Relaxed structures from a DFT study of an ordered monolayer of the thiol C6H5F9S (R-SH → RS* + H*, R = 1H,1H,2H,2H-perfluorohexyl, H* on a surface anion) on bare monoclinic HfO2(-111)

They can include metastable forms, forms that only their symmetry keeps from distorting, and reference structures, such as a clean host or a free molecule. Many lattices were held, and may come from another functional. Learned potentials proposed many of the starting structures, and made any amorphous part.

A slab (18 C, 27 F, 15 H, 24 Hf, 48 O and 3 S atoms), relaxed in rev-vdW-DF2 with the first 24 atoms held:
135
Lattice="6.9255 11.0328 0 -5.6051 3.6776 0 0 0 36" pbc="T T F"
O -3.946 3.174 1
O 2.319 6.852 1
O -0.62 7.771 1.448
O 5.645 11.448 1.448
O -1.22 4.177 1.553
O -0.56 11.532 1.553
Hf -2.428 2.306 1.904
O 2.559 4.306 1.949
Hf -1.768 9.662 1.904
O 3.219 11.661 1.949
O -3.834 5.665 2.135
O 2.431 9.343 2.135
Hf -1.815 6.234 2.16
Hf 4.451 9.911 2.16
Hf 0.645 3.772 2.445
Hf -5.026 3.994 2.425
Hf 1.239 7.671 2.425
Hf 1.305 11.128 2.445
O 0.221 5.776 2.943
O 0.881 13.131 2.943
O -0.571 2.208 3.154
O 0.089 9.564 3.154
O -3.357 3.06 3.492
O 2.908 6.738 3.492
O -1.879 6.575 4.134
O 4.387 10.251 4.13
O 1.033 3.845 4.501
O 1.69 11.193 4.502
O -5.373 3.955 4.733
O 0.894 7.628 4.739
Hf -0.114 5.704 5.041
Hf 0.546 13.055 5.035
O -1.387 4.106 5.229
O -0.721 11.451 5.247
Hf -0.283 2.253 5.284
Hf 0.379 9.605 5.299
Hf -3.348 3.5 5.484
Hf 2.925 7.168 5.493
O -2.217 1.677 5.564
O -1.561 9.03 5.555
Hf -2.842 7.469 5.754
Hf 3.422 11.146 5.753
O -3.821 5.502 6.07
O 2.45 9.169 6.063
O 1.621 5.602 6.276
O 2.283 12.962 6.253
O -1.09 6.607 6.619
O 5.154 10.245 6.606
O -0.227 2.705 7.315
O 0.422 9.999 7.348
O -3.002 3.568 7.631
O 3.247 7.218 7.665
O -3.172 7.36 7.862
O 3.082 11.042 7.854
Hf -4.115 5.395 8.218
Hf 2.149 9.053 8.203
O -5.382 3.821 8.451
Hf 2.023 5.646 8.517
Hf 2.703 13.034 8.496
Hf -1.108 6.902 8.585
Hf 5.162 10.581 8.56
O 0.041 5.094 8.678
O 0.908 7.466 8.656
Hf -1.262 3.487 8.838
O 0.741 12.464 8.778
Hf -0.574 10.864 8.915
O -2.163 1.539 9.058
O -1.545 8.917 9.155
O -2.34 5.367 9.309
O 3.915 9.045 9.271
O 0.42 2.626 9.873
O 1.166 9.951 9.863
H 0.99 3.239 10.41
H 1.69 10.52 10.462
H 0.047 0.638 11
S 2.935 13.496 10.964
S 1.939 5.305 11.086
H 6.137 10.08 11.139
H -0.484 5.102 11.198
H 0.05 6.79 11.405
H 3.34 7.085 11.463
C 1.401 14.357 11.476
S 4.57 7.708 11.602
C 0.269 5.742 11.685
H -0.127 9.217 12.184
C -0.34 10.138 12.748
F -1.213 1.823 12.881
F 4.571 10.951 12.958
C 1.342 14.499 12.998
H 0.619 10.559 13.09
F -2.051 4.711 13.238
C 0.174 5.573 13.203
F -1.796 6.911 13.151
H -4.696 4.006 13.367
C 5.712 11.585 13.426
H 0.509 4.567 13.502
H 1.33 13.512 13.486
H 3.462 5.588 13.579
C -1.254 5.748 13.681
H 0.813 6.308 13.717
C -1.248 9.801 13.93
F 2.883 8.005 14.097
H -0.697 9.122 14.598
C 3.89 7.308 14.754
F 3.562 13.015 14.756
F 4.917 8.197 14.983
C 5.57 11.754 14.978
C -1.376 5.828 15.232
F -3.545 6.838 15.158
F 3.371 10.876 15.32
F -0.572 1.78 15.362
C 4.119 12.006 15.492
F -3.415 4.665 15.599
F -0.713 6.963 15.643
F 6.046 10.632 15.603
F -0.734 4.745 15.762
C -2.824 5.874 15.813
F 2.307 5.957 15.869
C 3.313 6.859 16.132
F 1.767 8.669 16.409
F -1.293 9.891 16.811
C 3.999 12.402 17
C 2.734 7.962 17.07
F -2.364 2.573 17.24
C -2.927 6.182 17.345
F 2.685 12.469 17.322
F 3.743 8.807 17.424
F -2.545 7.449 17.613
F 1.389 2.355 17.726
F 4.595 11.483 17.791
F -2.157 5.334 18.059
F 0.99 6.682 18.134
C 2.08 7.439 18.393
F 2.956 6.711 19.118
F 1.694 8.51 19.124
